compound, space group, method, result
TlAgSe, F4̄3m, r2SCAN+rVV10, frequency of the lowest-lying optic mode at the zone centre 65 cm^-1; maximum vibrational wavenumber 103 cm^-1
Ge23Si4, Fd-3m, r2SCAN+rVV10, frequency of the lowest-lying optic mode at the zone centre 61 cm^-1; max. Gamma-point phonon frequency (incl. LO/TO splitting) 401 cm^-1
TlSc(SO₄)₂, P3̄m1, r2SCAN+rVV10, frequency of the lowest-lying optic mode at the zone centre -93 cm^-1; max. Gamma-point phonon frequency (incl. LO/TO splitting) 1285 cm^-1
bismuth oxysulfide, Pnnm, r2SCAN+rVV10, frequency of the lowest-lying optic mode at the zone centre 12 cm^-1; max. Gamma-point phonon frequency (incl. LO/TO splitting) 545 cm^-1; average frequency of the IR-active modes 58 cm^-1
lithium beryllium phosphate, Pna2₁, r2SCAN+rVV10, frequency of the lowest-lying optic mode at the zone centre 121 cm^-1; max. Gamma-point phonon frequency (incl. LO/TO splitting) 1207 cm^-1
Rb₄K₆Tl₅Cl₁₅, Immm, r2SCAN+rVV10, frequency of the lowest-lying optic mode at the zone centre 19 cm^-1; max. Gamma-point phonon frequency (incl. LO/TO splitting) 201 cm^-1; reciprocal effective permittivity for polarons (1/ε∞ − 1/ε0) 0.247
BiSbSe₂S, P3m1, r2SCAN+rVV10, frequency of the lowest-lying optic mode at the zone centre 44 cm^-1; max. Gamma-point phonon frequency (incl. LO/TO splitting) 253 cm^-1; average frequency of the IR-active modes 60 cm^-1
In(TeO₃)F, P2₁/c, r2SCAN+rVV10, frequency of the lowest-lying optic mode at the zone centre 49 cm^-1; max. Gamma-point phonon frequency (incl. LO/TO splitting) 734 cm^-1; smallest eigenvalue of the total (electronic + ionic) static dielectric tensor 6.48